DFT results

Formula & Space group & Case & Method & Remark & Result & measured \\
\hline
AlSc$_2$YN$_4$ & #160 & - & PBE+D2 & doubtful: it includes the strain energy of another functional's geometry & formation energy -1.70 eV per atom & - \\
elpasolite InNaCs$_2$Cl$_6$ & - & +1.6% (001) biaxial strain, out-of-plane dimension fixed & GLLB-SC & - & mean electron effective mass 0.58 electron masses & - \\
SnSi$_2$CGe$_2$ & #44 & uniaxially strained by +1.6% along [010] & DFT-LDA & - & lattice constant a 3.767 Å; lattice constant b 11.31 Å; lattice constant c 5.285 Å; density 4.901 g/cm³; mean distance to the nearest neighbour 2.106 Å; shortest distance from C to its first shell of neighbours 1.882 Å & - \\
Zr$_5$C$_2$As$_3$ & #166 & - & LAK & - & density of states within about 0.2 eV of the Fermi level 0.285 states/eV per atom & - \\
In2AlSb3 & Cm & Cm order with 39% unlike pairs & rev-vdW-DF2 & - & volume 34.3 Å³ per atom & - \\
LiBi & P4/mmm & +2.4% uniaxial strain along [100] & DFT-LDA & doubtful: the k-mesh, or the interpolation on it, may be too coarse & volume 22.4 Å³ per atom & - \\
ordered Zr$_{0.5}$Ti$_{0.5}$H & #6 & -0.75% isotropic strain within the (001) plane & PET-MAD-S 1.6 (machine-learned potential) & - & volume 11.4 Å³ per atom & - \\
PtCo2Ni & P3m1 & -2.4% uniaxial strain along [1-100], other dimensions held & PW91 & - & net magnetic moment 1.13 μB per atom & - \\
ScYB$_4$N$_6$ & #8 & - & PET-OMAD-S (machine-learned potential) & - & bulk modulus 207 GPa & - \\
Mo$_5$Ge$_3$ & #140 & - & DFT (PBEsol) & - & calculated band gap 0.00 eV & band gap = 0 eV (metallic, no gap) \\
ZnCdSSe & #156 & P = 2 GPa & PET-OMAD-S (machine-learned potential) & - & lowest optical phonon at the zone centre (negative if imaginary) 31.42 cm⁻¹ & - \\
ordered Sn$_{0.2}$Ge$_{0.4}$Si$_{0.4}$ & #160 & P = 4 GPa & GFN1-xTB (tight binding) & - & volume 23.7 Å³ per atom & - \\
AlScO$_3$ & #148 & - & DFT (PBE) & - & mean electron effective mass 2.67 electron masses & - \\
Al$_2$BiLaO$_6$ & #155 & - & PET-OMat-S (machine-learned potential) & - & lowest optical phonon at the zone centre (negative if imaginary) -95.47 cm⁻¹ & - \\
Na$_2$Se & #194 & P = 0.5 GPa & DFT (PBE) & - & hole mass (harmonic mean over directions) 0.380 m_e & - \\
ScBAs$_2$ & #38 & - & r2SCAN meta-GGA & doubtful: it includes the strain energy of another functional's geometry & formation energy -0.30 eV per atom & - \\